When Rb$_{2}$CdF$_{4}$ (space group I4/mmm, tetragonal) is calculated with r²SCAN, the calculated bandgap is 4.59 eV.